## surface reaction CHCC(O)CHCCC_ads → CHCC(O)CHC_ads + C2_ads over Ir(211)
harmonic transition-state theory on optB88-vdW//rev-vdW-DF2 results
remark: the same calculation in rev-vdW-DF2 missed its lab check on barriers
decadic logarithm of the forward rate coefficient in s⁻¹ at 200 °C: 1.2
decadic logarithm of the forward rate coefficient in s⁻¹ at 300 °C: 3.3
decadic logarithm of the forward rate coefficient in s⁻¹ at 400 °C: 4.8
log10 k_b (s⁻¹ per site, unit coverages) at 300 °C: -2.2

## the reaction BBB* → B2* + B* on Si-terminated PtSi(011) (axes b < a < c)
harmonic transition-state theory on optB88-vdW//rev-vdW-DF2 results
remark: the same calculation in rev-vdW-DF2 missed its lab check on barriers; the surface itself rearranges
decadic logarithm of the forward rate coefficient in s⁻¹ at 200 °C: 0.7
decadic logarithm of the forward rate coefficient in s⁻¹ at 300 °C: 2.8
decadic logarithm of the forward rate coefficient in s⁻¹ at 400 °C: 4.4

## the reaction AlH(acac)* → AlH* + acac* on Al-terminated θ-CuAl2(001), acac: acetylacetonate
harmonic transition-state theory on r2SCAN+rVV10//rev-vdW-DF2 results
remark: the same calculation in rev-vdW-DF2 missed its lab check on barriers; the surface itself rearranges
decadic logarithm of the forward rate coefficient in s⁻¹ at 200 °C: 4.6
decadic logarithm of the forward rate coefficient in s⁻¹ at 300 °C: 6.2
decadic logarithm of the forward rate coefficient in s⁻¹ at 400 °C: 7.3
log10 k_b (s⁻¹ per site, unit coverages) at 300 °C: 8.1

## the reaction CCN* → CN* + C* on Ni/Si-terminated NiSi(111)
harmonic transition-state theory on r2SCAN+rVV10//rev-vdW-DF2 results
remark: the same calculation in rev-vdW-DF2 missed its lab check on barriers
decadic logarithm of the forward rate coefficient in s⁻¹ at 200 °C: -10.4
decadic logarithm of the forward rate coefficient in s⁻¹ at 300 °C: -6.1
decadic logarithm of the forward rate coefficient in s⁻¹ at 400 °C: -3.1

## reaction MoH2(cyclo[CCHCHCHCH])(Cp)* → MoH2(Cp)* + cyclo[CCHCHCHCH]* on Si-terminated tetragonal MoSi2(112)
harmonic transition-state theory on rev-vdW-DF2 results
remark: this method missed its lab check on barriers; the barrier may be far too high, as the path may not begin at the reactant's lowest pose; an earlier saddle may be higher; no saddle, and the path may rise further
decadic logarithm of the forward rate coefficient in s⁻¹ at 200 °C: 2.7
decadic logarithm of the forward rate coefficient in s⁻¹ at 300 °C: 4.7
decadic logarithm of the forward rate coefficient in s⁻¹ at 400 °C: 6.1
log10 k_b (s⁻¹ per site, unit coverages) at 300 °C: 1.1

## elementary step CH2NH* → CH2N* + H* over the silicon-terminated (021) facet of C49-phase TiSi2 (axis convention a < c < b)
harmonic transition-state theory on r2SCAN+rVV10//rev-vdW-DF2 results
remark: the same calculation in rev-vdW-DF2 missed its lab check on barriers; the surface itself rearranges
decadic logarithm of the forward rate coefficient in s⁻¹ at 200 °C: 4.4
decadic logarithm of the forward rate coefficient in s⁻¹ at 300 °C: 5.9
decadic logarithm of the forward rate coefficient in s⁻¹ at 400 °C: 7.0

## the reaction cyclo[CH(SiI)CHCHCHCH]* → (Cp)* + SiI* on Si-terminated Mo3Si(110)
harmonic transition-state theory on rev-vdW-DF2 results
remark: this method missed its lab check on barriers; the barrier may be far too high, as the path may not begin at the reactant's lowest pose; no saddle was found on the path
decadic logarithm of the forward rate coefficient in s⁻¹ at 200 °C: 7.1
decadic logarithm of the forward rate coefficient in s⁻¹ at 300 °C: 8.3
decadic logarithm of the forward rate coefficient in s⁻¹ at 400 °C: 9.1
log10 k_b (s⁻¹ per site, unit coverages) at 300 °C: 7.9

## reaction Ru(MeCp)2* + H* → Ru(MeCp)* + MeCpH* on Ru(0001), MeCpH: 1-methylcyclopentadiene
harmonic transition-state theory on optB88-vdW//rev-vdW-DF2 results
remark: the same calculation in rev-vdW-DF2 missed its lab check on barriers; the path may rise further; only an estimate, as no saddle converged
200 °C forward rate constant per site at unit coverages, log10(k/s⁻¹): -1.2
300 °C forward rate constant per site at unit coverages, log10(k/s⁻¹): 1.3
400 °C forward rate constant per site at unit coverages, log10(k/s⁻¹): 3.1
log10 k_b (s⁻¹ per site, unit coverages) at 300 °C: -12.3

## surface reaction NH_ads → H_ads + N_ads on the mixed Hf–N termination of HfN(100)
harmonic transition-state theory on rev-vdW-DF2 results
remark: this method missed its lab check on barriers; the program warned about an electronic state
decadic logarithm of the forward rate coefficient in s⁻¹ at 200 °C: -8.2
decadic logarithm of the forward rate coefficient in s⁻¹ at 300 °C: -4.6
decadic logarithm of the forward rate coefficient in s⁻¹ at 400 °C: -2.1
log10 k_b (s⁻¹ per site, unit coverages) at 300 °C: 3.5

## surface reaction CH3OH* + F* ⟶ CH3O* + HF* on the Rh(111) slab
harmonic transition-state theory on r2SCAN+rVV10//rev-vdW-DF2 results
remark: the same calculation in rev-vdW-DF2 missed its lab check on barriers; a lower minimum lies just before the saddle; the slab's lower magnetic state isn't used
200 °C forward rate constant per site at unit coverages, log10(k/s⁻¹): 11.6
300 °C forward rate constant per site at unit coverages, log10(k/s⁻¹): 11.9
400 °C forward rate constant per site at unit coverages, log10(k/s⁻¹): 12.1

## elementary step CH3N(CH3)CHCN(CH3)CH3* + * → CH3N(CH2)CHCN(CH3)CH3* + H* on Co(0001)
harmonic transition-state theory on optB88-vdW//rev-vdW-DF2 results
remark: the same calculation in rev-vdW-DF2 missed its lab check on barriers
decadic logarithm of the forward rate coefficient in s⁻¹ at 200 °C: 4.1
decadic logarithm of the forward rate coefficient in s⁻¹ at 300 °C: 5.7
decadic logarithm of the forward rate coefficient in s⁻¹ at 400 °C: 6.8
log10 k_b (s⁻¹ per site, unit coverages) at 300 °C: 4.2

## CH2CH(O)CH2NC* -> CH2CHCH2NC* + O* on δ-Ni2Si(100) with Ni termination, in the b < a < c setting
harmonic transition-state theory on optB88-vdW//rev-vdW-DF2 results
remark: the same calculation in rev-vdW-DF2 missed its lab check on barriers
decadic logarithm of the forward rate coefficient in s⁻¹ at 200 °C: 8.6
decadic logarithm of the forward rate coefficient in s⁻¹ at 300 °C: 9.4
decadic logarithm of the forward rate coefficient in s⁻¹ at 400 °C: 10.0
log10 k_b (s⁻¹ per site, unit coverages) at 300 °C: 2.4

## surface reaction HCOOH* + O* ⟶ HCOO* + OH* on the Mo(111) slab
harmonic transition-state theory on RPBE//rev-vdW-DF2 results
200 °C forward rate constant per site at unit coverages, log10(k/s⁻¹): 13.0
300 °C forward rate constant per site at unit coverages, log10(k/s⁻¹): 13.1
400 °C forward rate constant per site at unit coverages, log10(k/s⁻¹): 13.1
log10 k_b (s⁻¹ per site, unit coverages) at 300 °C: 6.9

## breakdown of CH2CCC already adsorbed on Co/Si-terminated CoSi(100) into CH2C* and C2*
harmonic transition-state theory on rev-vdW-DF2 results
remark: this method missed its lab check on barriers
decadic logarithm of the forward rate coefficient in s⁻¹ at 200 °C: 0.8
decadic logarithm of the forward rate coefficient in s⁻¹ at 300 °C: 3.0
decadic logarithm of the forward rate coefficient in s⁻¹ at 400 °C: 4.5
log10 k_b (s⁻¹ per site, unit coverages) at 300 °C: 8.3

## the reaction TiCl4* + AlCl2* → AlCl3* + TiCl3* on Al-terminated Al3Ti(110)
harmonic transition-state theory on optB88-vdW//rev-vdW-DF2 results
remark: the same calculation in rev-vdW-DF2 missed its lab check on barriers
200 °C forward rate constant per site at unit coverages, log10(k/s⁻¹): 8.6
300 °C forward rate constant per site at unit coverages, log10(k/s⁻¹): 9.3
400 °C forward rate constant per site at unit coverages, log10(k/s⁻¹): 9.7
log10 k_b (s⁻¹ per site, unit coverages) at 300 °C: 10.4

## COH* → OH* + C* on Al/Co-terminated CoAl(110)
harmonic transition-state theory on r2SCAN+rVV10//rev-vdW-DF2 results
remark: the same calculation in rev-vdW-DF2 missed its lab check on barriers; the slab's lower magnetic state isn't used
decadic logarithm of the forward rate coefficient in s⁻¹ at 200 °C: 1.3
decadic logarithm of the forward rate coefficient in s⁻¹ at 300 °C: 3.3
decadic logarithm of the forward rate coefficient in s⁻¹ at 400 °C: 4.7
log10 k_b (s⁻¹ per site, unit coverages) at 300 °C: -0.2